1. MoPd₁₂Au₃ [P4/mmm], Ni_Au center (site 2 of 2), 1 in every 6 substituted: WC (remark: doubtful) net spin magnetic moment per cell 1.311 μB
2. Pt₂NiCu₅ [Pbam], neutral Pt_Ni center, 32-site supercell, all Δμ = 0 relative to the elemental phases: PBEsol formation energy E_f -0.07 eV
3. KLiO [Cmce], (001) surface, film 12.8 angstroms in thickness: HSE06 surface energy 0.84 J/m^2
4. NbRu₂Ni [P4/mmm], Ta_Nb center, 1 in every 8 substituted: PBEsol ΔE_sub -0.22 eV
5. Ca₃Ni₄In₄ [I4̄3m], (001) surface, film 11.5 angstroms in thickness: HISS E_vac − EF 4.09 eV
6. In₃Ga₅Se₅S₃ [P3m1]: HSE06+D3(BJ) calculated widest gap in the density of states around EF 1.670 eV, calculated occupied-unoccupied gap 1.670 eV
7. VCr₃Rh₂₀ [Fmm2]: PBEsol atomic volume 13.2 Å^3/atom
8. La₄SnSbSe₂ [P2/m], neutral Sb_Se center (site 2 of 2), 32-site supercell, all Δμ = 0 relative to the elemental phases: optPBE-vdW (remark: doubtful: it includes the strain energy of another functional's geometry) formation energy E_f 1.59 eV